Calculated properties

Compound, Space group, System, Theory, Remark, Result
Al₃IrNi₂Y₃, P-62m, "(10-10)-oriented surface, film 18.1 angstroms in thickness", PBEsol, -, surface energy γ 1.62 J/m2
Hf₃O₈Sn, P2, -, OFR2, -, electron effective mass 1.08 m_0
2H-S₂V, P6₃/mmc, "two-dimensional crystal, layer count 3", r²SCAN+rVV10, -, calculated band-gap energy 0.00 eV
NbPt₂SSe₂Te₃, Cm, -, HSE06, -, calculated band-gap energy 0.00 eV
Sc₂Y₃, C2/c, "(0 0 1)-oriented surface, film 4.1 angstroms in thickness", PBEsol, -, mean density of states in a window of roughly ±0.2 eV centred on EF 2.424 states/eV per atom
H₆Mg₂Ru, Fm-3m, "(1 1 1)-oriented surface, film 7.6 angstroms in thickness", SCAN, -, ionization energy 5.53 eV
Ba5AuAg4, P4/mmm, -, r2SCAN, -, E_form -0.34 eV atom⁻¹
CoTa₂, I4/mcm, "tin-for-cobalt substitution, 1/8 substitution", r2SCAN, -, mean density of states in a window of roughly ±0.4 eV centred on EF 0.879 states/eV per atom
C₃N₆Y₂, P-1, -, HSE06, -, calculated largest energy gap near the Fermi level 3.526 eV; calculated HOMO-LUMO gap 3.526 eV
SnTe₈Ti₄, I-4m2, -, r2SCAN, -, mean density of states in a window of roughly ±0.4 eV centred on EF 0.546 states/eV per atom; spin polarization near the Fermi level 79.13 %; maximum local spin moment 0.865 μB
AlCuGa, P4/nmm, "(1 0 0)-oriented surface, film 16.3 angstroms in thickness", r2SCAN, -, surface energy γ 1.25 J/m2
GdP5, P21/m, -, PBEsol, -, maximum local spin moment 6.970 μB
NSc₂SnTi, P4/mmm, "iron-for-tin substitution, 12.5% Fe-doped", r²SCAN+rVV10, -, spin polarization near the Fermi level -2.31 %; maximum local spin moment 2.791 μB
Y4BiTe3, I4/mmm, "(100) surface, 15.3 Å film", r²SCAN+SOC, doubtful: it includes the strain energy of another functional's geometry, surface energy γ 0.40 J/m2
LaPdSn, P31m, -, r2SCAN, -, mean density of states in a window of roughly ±0.4 eV centred on EF 0.368 states/eV per atom
CdMgTe₄Zn₂, R3m, "(11-20)-oriented surface, film 11.0 angstroms in thickness", LDA, -, ionization energy 5.42 eV